Calculated properties

Compound & Space group & System & Functional & Remark & Result \\
\hline
SrAg2GaSi & - & (100) film, about 9 Å thick (on the ordered crystal's own axes), with Pd for the outermost Ag & DFT (PBEsol) & - & calculated electronic band gap 0.0 eV \\
Ir$_{3}$Mn & P6$_{3}$/mmc & - & vdW-DF2 & not the ground state & mean atomic volume 15 A^3/atom \\
Bi$_{2}$AuY & C2/m & neutral Bi vacancy (12-fold site), 32-atom supercell & r2SCAN+SOC & - & D(E) averaged from about 0.4 eV below to about 0.4 eV above E$_{F}$ 0.355 states/eV per atom \\
SnPb$_{2}$STe$_{2}$ (11-20) surface & P3m1 & slab thickness = 4.4 Å & HSE06 hybrid DFT & - & calculated electronic band gap 1.8 eV \\
TiSrF$_{5}$ & C2/c & Zr incorporated on the Ti sublattice, 1 out of 4 & HSE06 hybrid DFT & doubtful: it includes the strain energy of another functional's geometry & substitution energy E$_{sub}$ 0.9 eV \\
Fe$_{4}$MnB$_{2}$P & Fmmm & Se incorporated on the P sublattice, 1 out of 4 & DFT (PBEsol) & - & D(E) averaged from about 0.4 eV below to about 0.4 eV above E$_{F}$ 0.861 states/eV per atom; spin polarisation of the electronic states near the Fermi level -23.19 %; cell spin magnetic moment 31.63 Bohr magnetons; largest on-site spin moment 1.986 Bohr magnetons \\
Cu$_{5}$NiPt$_{2}$ & Pbam & neutral Pt-on-Ni antisite, 32-atom supercell & r2SCAN meta-GGA & - & mean outward relaxation of the nearest neighbours around the defect 0.047 Å; largest host-atom relaxation distance 0.099 Å \\
ZnGa2Se4 & P-42m & Cd substituting for Zn, 25% Cd & HSE06 hybrid DFT & - & a-axis lattice constant 5.487 Å; cell parameter along the c axis 5.748 Å; average distance from the dopant site to its 4 nearest neighbors 2.626 Å; lattice volume change on a per-atom basis 1.908 % \\